With DFT-PBEsol, we obtain for intermetallic Pd6AlBi (P4/mmm) (uniaxial strain ε = -1% along [001]) (remark: doubtful) a density of states within about 0.2 eV of the Fermi energy of 0.312 states/eV per atom.
Calculations on Na2Ti2Sb2O (I4/mmm) ((001) in-plane biaxial strain of +2.4%) with DFT-PBEsol yield a density of states within about 0.2 eV of the Fermi energy of 0.582 states/eV per atom, a spin polarization around the Fermi energy of -9.99 % and a maximum spin magnetic moment on a single atom of 0.200 Bohr magnetons.